(11-20) SeSnTeZn surface (R3m, No. 160), 10.2 Å thin film / PBEsol / surface energy: 0.19 J/m2
(11-20) Al2NP surface (R3m, No. 160), 8.6 Å thin film / PBE+D3 (remark: doubtful: it includes the strain energy of another functional's geometry) / surface energy: 0.64 J/m2
(100) CGe2Si2Sn surface (Imm2, No. 44), 7.5 Å thin film / LDA / surface energy: 1.31 J/m2
(100) HgTe surface (I-4m2, No. 119), 14.7 Å thin film / PBEsol / surface energy: 0.19 J/m2
(11-20) Cd2SSe surface (R-3m, No. 166), 4.0 Å thin film / SevenNet-l3i5 (machine-learned potential) / surface energy: 0.27 J/m2
(10-10) D019 Co3Mo surface (P63/mmc, No. 194), 8.8 Å thin film / r2SCAN+rVV10 (remark: doubtful: it includes the strain energy of another functional's geometry) / surface energy: 3.09 J/m2
CrB-type SrSi (Cmcm), (001) surface, 8.1 Å film / r2SCAN+rVV10 (remark: doubtful: it includes the strain energy of another functional's geometry) / surface energy: 0.82 J/m2
(001) D0a Ni3Ta surface, 4.5 Å thin film / r2SCAN / surface energy: 2.81 J/m2
(100) B2ScTa surface (Pmn21, No. 31), 9.4 Å thin film / PBEsol / surface energy: 2.90 J/m2
(010) SSb2SeTe surface (P21/m, No. 11), 4.1 Å thin film / PBE / surface energy: 0.16 J/m2
Bi2Se3 (Pnma), (010) surface, 6.2 Å film / LDA (remark: doubtful: it includes the strain energy of another functional's geometry) / surface energy: 0.64 J/m2
(110) CoRu2Sn surface (Fm-3m, No. 225), 4.3 Å thin film / r2SCAN (remark: doubtful: it includes the strain energy of another functional's geometry) / surface energy: 1.59 J/m2
IrPdGe (P4/nmm), (100) surface, 7.8 Å film / PET-MAD-S 1.6 (machine-learned potential) / surface energy: 1.57 J/m2
(001) GeRu2Si surface (P21, No. 4), 9.5 Å thin film / PET-OMAD-S+D3(BJ) (machine-learned potential) / surface energy: 3.27 J/m2
(001) NiSi surface (Pmmn, No. 59), 9.4 Å thin film / WC (remark: doubtful: it includes the strain energy of another functional's geometry) / surface energy: 1.73 J/m2
(001) MgO surface, 17.0 Å thin film / PBE / surface energy: 0.90 J/m2; vs measured: surface energy 1.2 J/m² (rock-salt, (001) face)
(100) C2GeSi2Sn surface (I-4m2, No. 119), 3.5 Å thin film / PET-OMAD-S (machine-learned potential) / surface energy: 0.96 J/m2
(11-20) Ga2NP surface (P3m1, No. 156), 5.3 Å thin film / WC (remark: doubtful: it includes the strain energy of another functional's geometry) / surface energy: 0.72 J/m2
IrCoNiCu (Pmm2), (110) surface, 6.4 Å film / PBE / surface energy: 1.88 J/m2
Mg4ZnO5 (Immm), (001) surface, 14.9 Å film / PBEsol / surface energy: 2.33 J/m2
(100) α-cristobalite O2Si surface (P41212, No. 92), 5.1 Å thin film / SevenNet-0+D3(BJ) (machine-learned potential) / surface energy: 0.82 J/m2; vs measured: O2Si (phase not stated): mean surface energy 0.2577 J/m² (powder, filler surface in air, sum of dispersion and polar components, gravimetric wetting measurement)
(100) As2Ga3P surface (Imm2, No. 44), 4.0 Å thin film / PBEsol / surface energy: 0.60 J/m2
Co (Fm-3m), (111) surface, 12.0 Å film / PBE (remark: doubtful: it includes the strain energy of another functional's geometry) / surface energy: 2.08 J/m2; vs measured: Co (Fm-3m): mean surface energy 1.95 J/m² (solid at melting point)
(010) O4TiZr surface (Pc, No. 7), 14.9 Å thin film / MACE-MPA-0 (machine-learned potential) / surface energy: 0.88 J/m2
(100) BaSi surface (Cmcm, No. 63), 7.4 Å thin film / PET-OMat-S (machine-learned potential) / surface energy: 0.65 J/m2
(11-20) AlC2V surface (R3m, No. 160), 6.5 Å thin film / PBE (remark: doubtful: it includes the strain energy of another functional's geometry) / surface energy: 1.99 J/m2
(001) bcc Fe surface, 4.2 Å thin film / PBE (remark: doubtful: it includes the strain energy of another functional's geometry) / surface energy: 2.76 J/m2; vs measured: Fe (δ, Im-3m): mean surface energy 1.91 J/m² (at melting point, in argon, zero creep)
(0001) Mo2W surface (P-3m1, No. 164), 13.6 Å thin film / MACE-MPA-0 (machine-learned potential) / surface energy: 3.30 J/m2
(001) BN2Sc surface (C2/m, No. 12), 14.6 Å thin film / SevenNet-0 (machine-learned potential) / surface energy: 0.75 J/m2
(010) LaLuO3 surface (P21/m, No. 11), 5.6 Å thin film / PBE / surface energy: 1.12 J/m2
(001) TaW2 surface (Fmmm, No. 69), 13.5 Å thin film / PBE (remark: doubtful: it includes the strain energy of another functional's geometry) / surface energy: 3.15 J/m2
(110) zincblende AsB surface, 15.2 Å thin film / LAK (remark: doubtful: it includes the strain energy of another functional's geometry) / surface energy: 1.60 J/m2